Computed values

[DFT-PBEsol] AlPd (P2₁3), aluminum self-interstitial (remark: not checked against measurements; its lowest form is Al on Pd's site plus Pd interstitial): E_bind (Al on Pd's site and Pd interstitial, isolated defects minus complex) = 1.24 eV
[r2SCAN+rVV10] Se on S's site beside a vacancy of S across the layer in free-standing monolayer 2H-WS₂ (remark: not checked against measurements): E_bind (neutral pair from neutral constituents, isolated defects minus complex) = -0.06 eV
[r2SCAN+rVV10] vanadium on Mo's site beside O on Se's site in free-standing monolayer 2H-MoSe2 (remark: not checked against measurements): E_bind (neutral pair from neutral constituents, isolated defects minus complex) = 0.23 eV
[r2SCAN+rVV10] Cl on N's site beside a vacancy of N in free-standing monolayer h-BN (remark: not checked against measurements): E_bind (neutral pair from neutral constituents, isolated defects minus complex) = 2.04 eV
[DFT-PBEsol] LuSi (Cmcm), interstitial Lu (remark: not checked against measurements; its lowest form is Lu on Si's site plus Si interstitial): E_bind (Lu on Si's site and Si interstitial, isolated defects minus complex) = 1.28 eV